Simulation summary

crystal & system & theory & remark & result \\
\hline
α-cristobalite SiO$_{2}$(101) with a single-silanol density of 4.9 nm⁻² & band of the Hf-O stretch of OH bonded to Hf and Zr (one mode per cell) at the reacting site after the step Zr-O-H* + HfCl4 → Zr-O-HfCl3* + HCl (earlier: ZrCl4 binds at O-H and loses Cl as HCl, then H2O replaces the grafted group's Cl with OH, releasing HCl (three times)), in-plane cell area of 1.6 nm² & r2SCAN+rVV10 & the product may have lower forms & mean length of the bonds involved in the stretch 2.169 Å; longitudinal Cartesian force constant between the bonded atoms 5.6 eV/Å² \\
β-Si$_{3}$N$_{4}$(0001) (NH$_{2}$: 6.0 nm⁻², NH: 6.0 nm⁻²) & band of the antisymmetric Si-N stretch of NH2 bonded to two Si (mixed with the bend of NH bonded to two Si; 2 modes per cell) at the reacting site after the step N-MoF5* + NH3 → N-MoF4(NH2)* + HF (earlier: MoF6 binds at N-H and loses F as HF; one surface proton had also moved), in-plane cell area of 1.5 nm² & r2SCAN+rVV10 & the product may have lower forms & mean length of the bonds involved in the stretch 1.830 Å; longitudinal Cartesian force constant between the bonded atoms 9.6 eV/Å² \\
Si(111), with one OH on each top Si atom & band of the Hf-O stretch of O bonded to Hf and Si (mixed with the motion of the slab's own bonds; one mode per cell) at the reacting site after the step O-H* + HfCl4 → O-HfCl3* + HCl, 1.2 nm² cell & rev-vdW-DF2 & an idealized termination; the product may have lower forms & mean length of the bonds involved in the stretch 1.965 Å \\